First-principles data

| Formula | System | Functional | Remark | Result |
|---|---|---|---|---|
| the transition state of the gas-phase abstraction Ru(EtCp)(dmpd) + H → Ru(cyclo[C(CH2CH2)CHCHCHCH])(dmpd) + H2 | doublet path; dmpd: 2,4-dimethylpentadienyl | ωB97X-D3(BJ) | - | magnitude of the imaginary vibrational frequency 1401 1/cm; sum of Hirshfeld atomic charges Σq over the fragment from reactant 1 0.04 e; total spin population on the atoms of the first reactant 0.61 |
| transition state for the insertion reaction Zn(CH₃)₂ + SiF₂ → Zn(SiF₂CH₃)(CH₃) in the gas phase | reaction path with 2S+1 = 1 | ωB97X-D3(BJ) | - | magnitude of the imaginary vibrational frequency 174 1/cm; sum of Hirshfeld atomic charges Σq over the fragment from reactant 1 0.13 e |
| transition state of the gas-phase protolysis MoH2Cp2 + CH3OH → MoH(CH3O)Cp2 + H2 | reaction path with 2S+1 = 1 | ωB97X-D3(BJ) | - | magnitude of the imaginary vibrational frequency 1397 1/cm; Mo–H distance for the extra bond between the two reactants 2.43 Å; Mo-H MBO (additional reactant–reactant bond) 0.14; sum of Hirshfeld atomic charges Σq over the fragment from reactant 1 0.27 e |
| transition state of the gas-phase silylation Rh(C2H4)2(acac) + SiH4 → Rh(C2H4)2(SiH3) + Hacac | singlet path, step 1 of 2; Hacac: acetylacetone (enol), acac: acetylacetonate | ωB97X-D3(BJ) | - | magnitude of the imaginary vibrational frequency 56 1/cm; Rh–H distance for the extra bond between the two reactants 1.76 Å; Rh-H MBO (additional reactant–reactant bond) 0.35; sum of Hirshfeld atomic charges Σq over the fragment from reactant 1 0.08 e |
| the transition state of the gas-phase protolysis MoOCl4 + HI → MoOCl3I + HCl | singlet path | ωB97X-D3(BJ) | - | magnitude of the imaginary vibrational frequency 362 1/cm; sum of Hirshfeld atomic charges Σq over the fragment from reactant 1 -0.12 e |
| transition state of the gas-phase silylation Mo((CH3)3CN)2(N(CH3)2)2 + Si2H6 → Mo((CH3)3CN)2(N(CH3)2)(SiH3) + SiH3N(CH3)2 | reaction path with 2S+1 = 1 | ωB97X-D3(BJ) | - | magnitude of the imaginary vibrational frequency 122 1/cm; Mo–Si distance for the extra bond between the two reactants 2.94 Å; Mo-Si MBO (additional reactant–reactant bond) 0.26; sum of Hirshfeld atomic charges Σq over the fragment from reactant 1 0.23 e |
| transition structure of the gas-phase MoCl₅ + SiH(OSiH₃)₃ → Mo(Si(OSiH₃)₃)Cl₄ + HCl reaction | doublet path; second reactant: a molecular model of a hydride; surface modeled: silica | ωB97X-D3(BJ) | another of the model's groups binds in the highest saddle, which may lie too low | magnitude of the imaginary vibrational frequency 386 1/cm; Mo–H distance for the extra bond between the two reactants 1.94 Å; Mo-H MBO (additional reactant–reactant bond) 0.21; Mo–O distance for the extra bond between the two reactants 2.40 Å; Mo-O MBO (additional reactant–reactant bond) 0.18; sum of Hirshfeld atomic charges Σq over the fragment from reactant 1 -0.12 e |
| the transition state of the gas-phase ligand exchange WF6 + SiH2Cl2 → WClF5 + SiH2ClF | singlet path | ωB97X-D3(BJ) | - | magnitude of the imaginary vibrational frequency 151 1/cm; sum of Hirshfeld atomic charges Σq over the fragment from reactant 1 -0.02 e |
| gas-phase protonolysis TS for WCl₆ + (CH₃)₂NNH₂ → W(CH₃N(CH₃)NH)Cl₅ + HCl | reaction path with 2S+1 = 1 | ωB97X-D3(BJ) | - | magnitude of the imaginary vibrational frequency 159 1/cm; sum of Hirshfeld atomic charges Σq over the fragment from reactant 1 -0.49 e |
| transition state of the gas-phase abstraction Ir(MeCp)(chd) + NH2 → Ir(cyclo[CH2CHCHCHCHCH])(MeCp) + NH3 | doublet path; chd: 1,3-cyclohexadiene | ωB97X-D3(BJ) | - | magnitude of the imaginary vibrational frequency 1594 1/cm; sum of Hirshfeld atomic charges Σq over the fragment from reactant 1 0.09 e; total spin population on the atoms of the first reactant 0.44 |
| the transition state of the gas-phase protolysis TiBr4 + CH3OH → Ti(CH3O)Br3 + HBr | singlet path | ωB97X-D3(BJ) | - | magnitude of the imaginary vibrational frequency 845 1/cm; sum of Hirshfeld atomic charges Σq over the fragment from reactant 1 -0.09 e |
| TS of the protolysis MoOF₄(g) + N₂H₄(g) → MoO(NH₂NH)F₃(g) + HF(g) | reaction path with 2S+1 = 1 | ωB97X-D3(BJ) | - | magnitude of the imaginary vibrational frequency 806 1/cm; sum of Hirshfeld atomic charges Σq over the fragment from reactant 1 -0.39 e |
| transition state of the gas-phase protolysis Ru(C2H5)Cp(CO)2 + CH3OH → Ru(C2H5)(CH3O)(CO)2 + CpH | reaction path with 2S+1 = 1 | ωB97X-D3(BJ) | - | magnitude of the imaginary vibrational frequency 1156 1/cm; sum of Hirshfeld atomic charges Σq over the fragment from reactant 1 0.08 e |
| TS of the protolysis MoO₂Br₂(g) + N₂H₄(g) → MoO₂(NH₂NH)Br(g) + HBr(g) | step 2 of 2 on the singlet surface | ωB97X-D3(BJ) | - | magnitude of the imaginary vibrational frequency 562 1/cm; sum of Hirshfeld atomic charges Σq over the fragment from reactant 1 -0.31 e |
| transition state of the gas-phase reaction Hf(CH3O)3Cp + Si(NH2)4 → Hf(CH3O)3(NH2) + Si(NH2)3(cyclo[CHCHCHCHCH]) | singlet path, step 1 of 2; second reactant: a molecular model of an amino group; surface modeled: silicon nitride | ωB97X-D3(BJ) | another of the model's groups binds in the highest saddle, which may lie too low | magnitude of the imaginary vibrational frequency 174 1/cm; Hf–N distance for the extra bond between the two reactants 2.39 Å; Hf-N MBO (additional reactant–reactant bond) 0.39; C–Si distance for the extra bond between the two reactants 2.66 Å; C-Si MBO (additional reactant–reactant bond) 0.21; sum of Hirshfeld atomic charges Σq over the fragment from reactant 1 -0.18 e |
| the transition state of the gas-phase abstraction TiCl4 + SiCl3 → TiCl3 + SiCl4 | doublet path | ωB97X-D3(BJ) | - | magnitude of the imaginary vibrational frequency 114 1/cm; Ti–Si distance for the extra bond between the two reactants 2.75 Å; Ti-Si MBO (additional reactant–reactant bond) 0.45; sum of Hirshfeld atomic charges Σq over the fragment from reactant 1 -0.06 e; total spin population on the atoms of the first reactant 0.61 |